Task: estimate the HSE06 result for the carbon–oxygen complex (CSi–ON) in beta-Si₃N₄ (charge 0, spin 1/2, on the N site with 3 Si at a mean 1.73 Å, about Cs symmetry, nucleus: N with 1 C at 1.46 Å and 2 Si at 1.76 to 1.78 Å, 1.46 Å from the atom with the most spin, mean of 2 alike) (remark: the sign means little, as η is near 1).
Answer: quadrupole coupling eQVzz/h of ¹⁴N -3.57 MHz and field-gradient asymmetry η 0.93